Computed values

interstitial Sc in p-OSG (SiCOH), CH3/Si = 2/3, charge state +2, ground-state site in each structural model, averaged over models by r²SCAN (remark: the glass is a bond-switching model) → net Bader charge of Sc 1.64 e, net spin moment 1 μ_B
RuSi [Pm-3m], Sc on Ru's site by r²SCAN → Sc Bader charge 1.40 e, magnetic moment on the Sc atom 0 μ_B, relaxation volume 9.1 Å3, minimum Sc-Si distance 2.64 Å, minimum Sc-Ru distance 2.90 Å